formula & symmetry & functional & magnetic moment [μB/atom] \\
\hline
Rb2CaNpO6 & Fm-3m & r²SCAN & 0.1 \\
LaUS3 & Pnma & r²SCAN & 0.0 \\
Li2UI6 & P-31c & r2SCAN+rVV10 & 0.0 \\
La2MnPt4Sb3 & P-4m2 & r²SCAN & 0.0 \\
HfTa2Co9 & R-3m & r²SCAN & 1.1 \\
WCrAl & Pnma & r²SCAN & 0.0 \\
Ti6NbPd5 & Immm & r²SCAN & 0.0 \\
YMnInSe3 & P21/m & r2SCAN+rVV10 & 0.0 \\
Fe3Co2Pt4 & C2/m & r²SCAN & 1.6 \\
Na3ScNp2Se6 & C2/m & r2SCAN+rVV10 & 0.7 \\
ZnInF6 & R-3 & r²SCAN & 0.1 \\
SrMnSn2Br8 & P2/m & r2SCAN+U+rVV10 & 0.0 \\
NaScPaSe4 & Imma & r2SCAN+rVV10 & 0.0 \\
Zr3Fe4As4 & Pm & r²SCAN & 0.0 \\
NaMn2InCl6 & C2/c & r2SCAN+U+rVV10 & 0.0 \\
La5PtCu2 & I4/mcm & r²SCAN & 0.2 \\